## SbAs₃Se₆ [P2₁/m]
r2SCAN+rVV10 results
theoretical density: 5.31 g/cm^3
decomposition energy (negative if stable): 27 meV per atom
cohesive energy per atom: 2.97 eV/atom

## CsZnScTe₃ [Cmcm]
r2SCAN+rVV10 results
theoretical density: 5.19 g/cm^3
decomposition energy (negative if stable): -25 meV per atom
cohesive energy per atom: 3.56 eV/atom